First-principles data

Crystal & Symmetry & Method & Remark & Mean electron effective mass [electron masses] \\
\hline
In$_3$ScAl$_2$Sb$_6$ (indium scandium aluminum antimonide) & Pmm2 & N12 & doubtful & 0.38 \\
BeMg$_4$S$_4$Te & R3m & HSEsol & - & 0.26 \\
RbKAuSb (rubidium potassium gold antimonide) & Ama2 & DFT-LDA & - & 0.39 \\
LiYPtSi (lithium yttrium platinum silicide) & F$\bar{4}$3m & rSCAN & - & 0.44 \\
MgIn2SnAs4 & I-42m & SCAN+rVV10 & - & 0.04 \\
AsNa$_2$PZn$_2$ & P$\bar{6}$m2 & DFT (PBEsol) & - & 0.08 \\
FrCsPb$_2$F$_6$ (francium cesium lead fluoride) & Fm$\bar{3}$m & DFT (PBEsol) & - & 0.41 \\
Al$_2$Mg$_2$Se$_3$Te$_2$ & P$\bar{3}$m1 & LDA+U & - & 0.29 \\
Sr4Br7Cl & Pm & DFT-LDA & - & 0.31 \\
LiSnP (lithium tin phosphide) & P3m1 & DFT-LDA & doubtful: the gap is so narrow that the bands may be inverted & 0.37 \\
MgHgZnSSe2 & Cc & r2SCAN meta-GGA & - & 0.15 \\
Tl2PbBr2I2 & C2/m & DFT-LDA & - & 0.45 \\
CsTlHgS2 & P2/c & HSE06 hybrid DFT & - & 0.48 \\
Na$_4$HgSb$_2$ (sodium mercury antimonide) & R$\bar{3}$m & r2SCAN meta-GGA & doubtful & 0.20 \\
BiGaO3 & Cm & DFT-LDA & - & 0.37 \\
GeIn$_4$O$_8$ & C2/m & r2SCAN+rVV10 & - & 0.22 \\
Be$_3$CdZn$_2$Se$_6$ (beryllium cadmium zinc selenide) & P3m1 & DFT-LDA & - & 0.15 \\
K2ScTlI6 & R3 & r2SCAN+D3(BJ)-ATM & - & 1.30 \\
GeO$_8$SrTa$_2$ & C2/m & DFT (PBEsol) & - & 0.80 \\
Ba3Cu2Cd2As4 & P-3m1 & r2SCAN meta-GGA & - & 0.53 \\
Li3PO4 & P-3m1 & SG4 & - & 0.66 \\
Al$_4$SnO$_8$ (aluminum tin oxide) & C2/m & r2SCAN meta-GGA & - & 0.43 \\
Cs$_2$MgNa$_2$O$_4$Zn & C2 & r2SCAN-L & - & 0.35 \\
Mg$_2$AgAlSe$_4$ (magnesium silver aluminum selenide) & I$\bar{4}$2m & r2SCAN meta-GGA & - & 0.19 \\
Cs3TaTe2Po2 & Fmm2 & DFT (PBEsol) & - & 0.86 \\
Cs3RbAu2Bi2 & Pm & EV93 & - & 0.26 \\
Ba$_3$GeO$_5$ & P$\bar{4}$3m & HSE06 hybrid DFT & - & 0.40 \\
Rb$_2$K$_2$CdBi$_2$ intermetallic & R$\bar{3}$m & DFT (PBEsol) & - & 0.17 \\
CuNa$_2$S$_4$Sb & I$\bar{4}$2m & r2SCAN meta-GGA & - & 0.29 \\
CsGeF3 & P21/m & DFT (PBEsol) & doubtful: two programs disagree under PBEsol & 2.22 \\
PbCd$_2$S$_3$ (lead cadmium sulfide) & Imm2 & r2SCAN meta-GGA & - & 0.66 \\
KInC2O6 & R-3 & DFT-LDA & doubtful & 0.96 \\